Relaxed structures from a DFT study of these cases:
- an O vacancy with added NH near the interface of Al2O3 on Al0.25Ga0.75N(0001)
- an O vacancy near the interface of Al2O3 on Al0.25Ga0.75N(0001)

They can include metastable forms and reference structures, such as a clean host or a free molecule. Learned potentials proposed many of the starting structures, and made any amorphous part.

A periodic cell (Al71Ga56H5N76O78), relaxed in HSE06:
286
Lattice="11.4785 0 0 -0.4415 11.47 0 -0.3357 -0.4538 23.5157" pbc="T T T"
N 3.487 0.887 0.017
N 5.572 3.18 0.045
N 2.525 3.999 0.12
N 10.946 4.795 0.117
N 7.838 5.496 0.072
N 0.797 10.093 0.066
N 0.353 1.683 0.204
N 8.719 2.399 0.157
N 4.707 6.292 0.208
N 6.916 8.595 0.188
N 6.53 0.164 0.321
N 1.731 7.083 0.283
N 10.036 7.845 0.327
N 3.942 9.33 0.256
N 9.11 10.922 0.33
Al 5.169 1.459 0.729
Ga 2.179 2.179 0.725
Ga 7.344 3.719 0.689
Ga 10.472 3.007 0.752
Ga 4.315 4.465 0.768
Ga 1.217 5.255 0.804
Ga 9.567 6.001 0.809
Ga 6.534 6.765 0.782
Al 3.482 7.575 0.849
Ga 2.562 10.625 0.76
Ga 10.951 11.341 0.81
Al 8.278 0.719 0.883
Ga 0.351 8.354 0.853
Ga 8.662 9.094 0.899
Al 5.66 9.837 0.863
N 5.164 1.393 2.674
N 2.147 2.169 2.701
N 10.509 2.97 2.706
N 7.391 3.726 2.689
N 4.309 4.491 2.727
N 6.516 6.799 2.737
N 3.392 7.561 2.736
N 5.654 9.891 2.749
N 2.545 10.669 2.722
N 8.235 0.682 2.761
N 1.234 5.303 2.757
N 9.606 6.014 2.764
N 0.387 8.308 2.794
N 8.718 9.091 2.816
N 10.942 11.371 2.752
Al 6.496 0.183 3.339
Al 3.436 0.931 3.337
Ga 5.632 3.193 3.318
Ga 2.543 3.976 3.343
Ga 3.862 9.367 3.347
Ga 0.359 1.698 3.354
Ga 8.729 2.475 3.351
Ga 10.944 4.747 3.378
Ga 7.825 5.503 3.356
Ga 4.746 6.284 3.351
Al 1.675 7.045 3.373
Ga 10.062 7.807 3.381
Ga 6.947 8.579 3.405
Ga 0.803 10.116 3.397
Ga 9.157 10.889 3.393
N 6.517 0.178 5.241
N 3.4 0.897 5.255
N 0.309 1.721 5.312
N 8.779 2.474 5.311
N 5.64 3.212 5.276
N 2.54 3.975 5.295
N 10.924 4.705 5.337
N 7.807 5.543 5.31
N 4.79 6.314 5.309
N 1.66 7.035 5.272
N 10.032 7.839 5.331
N 3.836 9.388 5.298
N 0.822 10.127 5.343
N 9.169 10.838 5.346
N 6.984 8.562 5.356
Ga 8.282 0.679 5.923
Ga 5.172 1.429 5.899
Ga 2.093 2.192 5.943
Al 10.5 2.957 5.943
Ga 7.411 3.731 5.911
Ga 4.316 4.505 5.886
Ga 1.22 5.253 5.946
Ga 9.603 6.026 5.914
Al 6.527 6.805 5.907
Ga 3.424 7.582 5.911
Ga 0.344 8.327 5.934
Al 8.731 9.085 5.929
Ga 5.628 9.868 5.912
Al 2.548 10.632 5.923
Ga 11.386 -0.081 5.961
N 4.268 4.493 7.826
N 6.533 6.807 7.795
N 8.753 9.099 7.826
N 2.566 10.608 7.825
N -0.058 -0.05 7.919
N 8.283 0.704 7.883
N 5.158 1.445 7.852
N 2.057 2.228 7.922
N 10.497 2.904 7.854
N 7.435 3.695 7.862
N 1.252 5.226 7.922
N 9.623 6.012 7.853
N 3.429 7.624 7.862
N 0.348 8.316 7.883
N 5.583 9.876 7.862
Ga 5.625 3.236 8.436
Ga 4.753 6.298 8.405
Ga 6.961 8.62 8.435
Ga 6.498 0.192 8.5
Ga 3.393 0.922 8.508
Al 0.329 1.69 8.54
Al 8.748 2.449 8.456
Al 2.572 3.971 8.477
Ga 10.909 4.718 8.499
Ga 7.847 5.518 8.451
Ga 1.678 7.053 8.503
Ga 10.058 7.792 8.5
Al 3.854 9.377 8.467
Ga 0.809 10.095 8.534
Ga 9.194 10.887 8.498
N 8.776 2.47 10.341
N 4.763 6.278 10.319
N 5.601 3.273 10.376
N 2.652 3.982 10.39
N 7.826 5.526 10.388
N 10.063 7.759 10.448
N 6.943 8.708 10.374
N 3.852 9.411 10.366
N 9.217 10.887 10.447
N 6.458 0.207 10.465
N 3.365 0.893 10.479
N 0.304 1.684 10.492
N 10.88 4.696 10.468
N 1.691 7.028 10.476
N 0.851 10.045 10.501
Ga 7.406 3.719 10.907
Ga 1.233 5.201 10.888
Ga 6.516 6.868 10.924
Ga 5.12 1.517 11.023
Al 10.458 2.935 11.04
Al 4.382 4.569 10.984
Ga 3.495 7.591 10.975
Ga 8.755 9.108 10.995
Al 5.591 9.907 10.981
Ga 8.281 0.69 11.052
Ga 2.083 2.233 11.064
Ga 0.34 8.255 11.141
Al 2.554 10.601 11.11
Ga -0.056 -0.179 11.178
Ga 9.541 6.005 11.164
H 8.312 0.731 12.593
O 1.149 4.997 12.721
O 5.338 9.882 12.725
O 4.733 2.023 12.846
O 7.329 3.388 12.75
O 4.724 4.766 12.762
N 6.602 7.186 12.754
O 3.816 7.474 12.79
O 9.094 8.982 12.819
O 10.404 2.981 12.868
O 2.603 10.795 12.908
O 1.874 2.433 12.989
O 9.08 6.106 13.009
O 0.241 7.888 13.05
O -0.225 10.745 12.988
H 6.489 6.263 13.162
Al 5.682 3.374 13.63
Al 8.226 7.66 13.572
Al 8.753 2.85 13.744
Al 0.509 3.567 13.672
Al 5.304 8.279 13.698
Al 3.951 6.036 13.813
Al 0.824 6.378 13.784
Al 4.177 10.723 13.827
Al 10.602 9.223 13.94
Al 3.32 2.162 13.985
Al 1.149 11.168 14.195
O 8.692 1.28 14.62
O -0.354 5.355 14.618
O 2.381 6.16 14.673
O 5.546 0.394 14.813
O 4.149 3.525 14.85
Al 9.344 5.696 14.802
O 6.969 8.575 14.766
O 5.077 6.766 14.934
O 4.24 9.301 14.867
O 3.096 0.695 15
O 9.594 7.597 14.993
O 0.439 0.801 15.072
O 6.692 2.906 15.081
O 9.022 3.951 15.05
O 0.752 9.659 15.125
O 9.486 10.195 15.117
Al 10.166 0.448 15.265
Al 7.048 1.079 15.434
O 0.844 3.348 15.406
O 7.513 5.848 15.518
Al 8.014 9.543 15.846
Al 6.512 7.246 16.005
Al 7.501 4.136 16.181
Al -0.114 4.736 16.341
Al 4.514 0.75 16.354
Al 2.344 6.344 16.441
O 7.285 11.016 16.409
Al 0.549 1.927 16.562
Al 4.352 3.857 16.593
Al 4.026 9.024 16.558
O 2.506 8.098 16.734
O 10.308 1.283 16.786
O 9.739 5.687 16.815
Al 0.987 9.117 16.775
O 0.735 6.128 16.913
Al 9.645 7.468 16.916
O 6.152 1.328 17.031
O 7.99 8.17 16.985
O 3.82 2.262 17.141
O 5.932 4.411 17.233
O 5.31 7.948 17.225
O 3.268 5.109 17.298
O 10.806 8.776 17.302
O 3.949 10.657 17.296
O -0.208 3.406 17.559
O 8.49 3.702 17.667
Al 7.165 0.285 17.93
O 1.507 1.327 18.004
Al 9.61 2.384 17.957
O 1.561 9.807 18.365
Al 9.078 5.242 18.561
O 8.484 1.105 18.655
Al 3.266 2.235 18.819
O 9.725 7.108 18.859
Al 5.062 7.584 18.946
Al 10.279 9.212 18.977
Al 1.518 -0.083 19.106
Al 5.886 4.546 19.054
O 5.899 10.704 19.086
O 2.103 3.589 19.223
O 8.681 10.017 19.219
Al 4.079 10.568 19.213
O -0.637 10.925 19.188
Al 0.274 3.36 19.341
Al 2.926 5.218 19.251
O 4.647 5.92 19.305
O 3.736 8.731 19.263
O 1.687 6.563 19.37
O 3.395 0.524 19.472
O 10.55 2.062 19.487
O 4.783 3.196 19.535
O 10.639 4.839 19.5
Al 1.939 8.367 19.529
Al 9.841 0.392 19.569
O 7.525 5.117 19.578
Al -0.185 6.569 19.689
Al 7.104 9.605 19.728
O 6.484 8.016 19.813
O 0.113 8.426 19.954
O 1.579 -0.346 21.021
O 6.705 2.003 21.228
O 0.539 3.527 21.222
O 3.041 5.035 21.178
O 3.977 10.528 21.191
O 9.28 0.525 21.294
O 2.04 8.59 21.348
O 3.399 2.2 21.429
Al 5.217 2.856 21.423
O 5.785 4.679 21.427
O 8.925 3.765 21.48
Al 7.582 5.043 21.518
O 10.805 6.285 21.455
O 7.228 9.673 21.498
Al 3.178 0.373 21.55
O 8.008 6.841 21.608
O 4.813 7.557 21.602
O 10.016 9.195 21.625
Al 0.468 9.519 21.631
Al 10.583 4.464 21.714
Al 8.322 2.037 21.777
Al 2.233 3.553 21.751
Al 6.615 7.991 21.758
Al 4.461 5.811 21.857
Al 3.662 8.922 21.905
Al 9.62 7.457 22.015
Al 8.739 10.392 22.026
H 0.011 1.207 22.701
H 6.223 -0.31 22.813
H 1.365 6.653 22.78
